DFT results

1. one Pb atom on free-standing monolayer 1H-MoS2 with two S vacancies, one in each face and as close as they can be: HSE06+rVV10 on r²SCAN+rVV10 geometries (remark: not checked against measurements) permeation barrier across the sheet, referenced to the landing site 3.90 eV
2. Pt single atom + 2 V_Se2 (adjacent columns) in free-standing 1H-WSe<sub>2</sub> monolayer: RPBE on r²SCAN+rVV10 geometries (remark: not checked against measurements; leaving the opening costs more) permeation barrier across the sheet, referenced to the landing site 1.15 eV
3. Bi/GaSe monolayer with one upper-face Se monovacancy (one Bi atom, no substrate): r²SCAN+rVV10 (remark: not checked against measurements; may not be converged) out-of-plane diffusion barrier across the sheet from the top side, from the landing site 3.93 eV, permeation barrier through the sheet from the lower side, relative to the adsorption site where the atom lands 1.30 eV
4. single Na adatom on a free-standing pristine InSe monolayer: HSE06+rVV10 on r²SCAN+rVV10 geometries (remark: not checked against measurements) permeation barrier across the sheet, referenced to the landing site 2.39 eV
5. one Ti atom on a free-standing pristine MoS<sub>2</sub> monolayer with the trigonal prismatic 1H structure: HSE06+rVV10 on r²SCAN+rVV10 geometries (remark: not checked against measurements; assumes that the spin changes freely) permeation barrier across the sheet, referenced to the landing site 1.76 eV
6. Sb adatom on free-standing 1L 1H-WS<sub>2</sub> with one V_W point defect: HSE06+rVV10 on r²SCAN+rVV10 geometries (remark: not checked against measurements; a trap on the path costs more to leave; assumes that the spin changes freely; leaving the opening costs more) permeation barrier across the sheet, referenced to the landing site 1.40 eV
7. one Al atom on free-standing single-layer trigonal-prismatic (1H) MoS<sub>2</sub> with one top-face S vacancy, at 6% biaxial tensile strain: rev-vdW-DF2 on r²SCAN+rVV10 geometries (remark: not checked against measurements; from below, a trap on the path costs more to leave; assumes that the spin changes freely) out-of-plane diffusion barrier across the sheet from the top side, from the landing site 2.68 eV, permeation barrier through the sheet from the lower side, relative to the adsorption site where the atom lands 1.50 eV
8. single Mo adatom on a free-standing pristine GaSe monolayer: rev-vdW-DF2 on r²SCAN+rVV10 geometries (remark: not checked against measurements; the top is a crossing of two electronic states; a trap on the path costs more to leave; assumes that the spin changes freely) permeation barrier across the sheet, referenced to the landing site 0.20 eV
9. Cd (single atom) / free-standing 1L h-BN with divacancy: r²SCAN+rVV10 (remark: not checked against measurements; leaving the opening costs more) permeation barrier across the sheet, referenced to the landing site 0.03 eV
10. one Rh atom on unsupported perfect graphene: r²SCAN+rVV10 (remark: not checked against measurements; assumes that the spin changes freely) permeation barrier across the sheet, referenced to the landing site 8.46 eV
11. 1T-PtSe<sub>2</sub> monolayer, free-standing, with one top-side Se point vacancy and one Ir atom: r²SCAN+rVV10 (remark: not checked against measurements; may not be converged; from below, a trap on the path costs more to leave; assumes that the spin changes freely) out-of-plane diffusion barrier across the sheet from the top side, from the landing site 3.31 eV, permeation barrier through the sheet from the lower side, relative to the adsorption site where the atom lands 0.48 eV
12. free-standing monolayer 1T-PtSe<sub>2</sub> with one Pt vacancy and one adsorbed Au atom: rev-vdW-DF2 on r²SCAN+rVV10 geometries (remark: not checked against measurements; a trap on the path costs more to leave; leaving the opening costs more; this method shows no barrier at that structure) out-of-plane diffusion barrier across the sheet from the top side, from the landing site -0.01 eV
13. single Li atom on free-standing graphene with a six-atom vacancy (one ring removed) whose 6 edge atoms are each terminated by one F: r²SCAN+rVV10 (remark: not checked against measurements; the atom falls into the opening, which then holds it; leaving the opening costs more) permeation barrier across the sheet, referenced to the landing site 0.00 eV
14. 1T-HfS<sub>2</sub> monolayer, free-standing, with one top-side S point vacancy and one Au atom: r²SCAN+rVV10 (remark: not checked against measurements) out-of-plane diffusion barrier across the sheet from the top side, from the landing site 4.05 eV, permeation barrier through the sheet from the lower side, relative to the adsorption site where the atom lands 0.99 eV
15. one Ga atom on a free-standing pristine TaS<sub>2</sub> monolayer with the trigonal prismatic 1H structure: rev-vdW-DF2 (remark: not checked against measurements) permeation barrier across the sheet, referenced to the landing site 4.68 eV
16. Co adatom on free-standing 1L 1H-WS<sub>2</sub> with one top-face S atom exchanged for O: r²SCAN+rVV10 (remark: not checked against measurements) out-of-plane diffusion barrier across the sheet from the top side, from the landing site 3.53 eV, permeation barrier through the sheet from the lower side, relative to the adsorption site where the atom lands 3.80 eV
17. one W atom on free-standing monolayer 1H-TaS2 with O in place of one S of the upper face: rev-vdW-DF2 (remark: not checked against measurements) out-of-plane diffusion barrier across the sheet from the top side, from the landing site 2.78 eV, permeation barrier through the sheet from the lower side, relative to the adsorption site where the atom lands 3.03 eV
18. Mo adatom on porous free-standing graphene lacking one six-atom ring, with 6 in-plane O atoms taking the place of the rim atoms: RPBE on r²SCAN+rVV10 geometries (remark: not checked against measurements) permeation barrier across the sheet, referenced to the landing site 0.26 eV, penetration barrier through the sheet from the most stable site 1.96 eV
19. one Sb atom on free-standing pristine graphene: RPBE on r²SCAN+rVV10 geometries (remark: not checked against measurements; assumes that the spin changes freely) permeation barrier across the sheet, referenced to the landing site 11.28 eV
20. Cr single atom + 2 V_S2 (adjacent columns) in free-standing 1H-WS<sub>2</sub> monolayer: rev-vdW-DF2 on r²SCAN+rVV10 geometries (remark: not checked against measurements; a lower path may be missing; assumes that the spin changes freely) permeation barrier across the sheet, referenced to the landing site 1.70 eV
21. 1T-SnS<sub>2</sub> monolayer, free-standing, with one top-side S point vacancy and one Ga atom: RPBE on r²SCAN+rVV10 geometries (remark: not checked against measurements; from below, a trap on the path costs more to leave) out-of-plane diffusion barrier across the sheet from the top side, from the landing site 1.35 eV, permeation barrier through the sheet from the lower side, relative to the adsorption site where the atom lands 1.58 eV
22. lone Zn adatom on a suspended 1H-MoS<sub>2</sub> sheet, one layer thick, where the three S columns around one ring are vacant: rev-vdW-DF2 on r²SCAN+rVV10 geometries (remark: not checked against measurements; leaving the opening costs more) permeation barrier across the sheet, referenced to the landing site 1.80 eV
23. one Ni atom on suspended single-layer 1T-PtS<sub>2</sub> with a closest-spaced pair of V_S, one per face: HSE06+rVV10 on r²SCAN+rVV10 geometries (remark: not checked against measurements; the empty opening is metastable; assumes that the spin changes freely; leaving the opening costs more) permeation barrier across the sheet, referenced to the landing site 0.67 eV
24. one Na adatom on unsupported graphene with a double vacancy whose 4 dangling bonds are each capped by one H: r²SCAN+rVV10 (remark: not checked against measurements) permeation barrier across the sheet, referenced to the landing site 2.04 eV